Calculated properties

crystal & system & theory & remark & result \\
\hline
a-HfO2, initially bare, after adding HBr at 10.0 nm⁻² & recoil ejection of H3O from the surface, kick along the outward normal to the group H3O as a whole, which has no covalent bonds to the surface and whose O lies 1.36 Å below the highest atom, 1.19 nm² cell at 0 K & HSE06 on r²SCAN geometries & not checked against measurements; it's an ion on the surface but leaves neutral, so this includes moving an electron; a learned potential made the glass & neutral H3O removal energy at frozen geometry 5.77 eV \\
S-modified Cu(111) (1.5 S nm⁻² added to the bare surface) & recoil ejection of S from the surface, kick along the outward normal to the S atom, which has 3 S-Cu bonds to the surface and is outermost, 0.66 nm² cell at 0 K & PBEsol on r²SCAN geometries & the same calculation in r2SCAN missed its lab check on differences between elements' cohesive energies & unrelaxed removal energy of neutral S (all atoms fixed) 4.99 eV \\
Cl:Si0.5Ge0.5(100)-2×1 with one terminal Cl on each of the two atoms of every dimer & recoil ejection of GeCl from the surface, kick 50° from the outward normal at a random open azimuth to the group GeCl as a whole, which has 2 Ge-Ge and 1 Ge-Si bonds to the surface and whose Ge lies 2.05 Å below the highest atom, 1.22 nm² cell at 0 K & r²SCAN+rVV10 on r²SCAN geometries & not checked against measurements & neutral GeCl removal energy at frozen geometry 5.34 eV \\